RbTlAu2Te2 in C2/m by PET-MAD-S 1.6 (machine-learned potential) => mean atomic volume 31.9 Å³ per atom
SrSb2SnO6 in R3, +1.5% uniaxial strain along [0001] by HSE12 => calculated lowest direct bandgap 4.633 eV
SnZr3STe7 in P3m1, -3.6% biaxial strain in the (0001) plane by rVV10 => lowest zone-center optical phonon frequency (negative if imaginary) 12.84 cm⁻¹
W-Ru-Ni compound WRu2Ni in I4/mmm by HSE06 => mean atomic volume 13.2 Å³ per atom
ordered Sr0.25Ca0.75F2 in Pm-3m by r2SCAN => directionally averaged lattice thermal conductivity κL at 300 K 5.549 W/(m K), Tr(κL)/3 at 300 K with zero isotopic mass variance 5.564 W/(m K)
ordered W0.5Mo1.5Nb in P4/mmm by r2SCAN => mean atomic volume 16.4 Å³ per atom
FeNbO4 in F222 by r²SCAN-L => maximum local spin moment 3.804 μ_B
Zr2ZnN (zirconium zinc nitride) in C2/m by HSE06 => mean atomic volume 16.1 Å³ per atom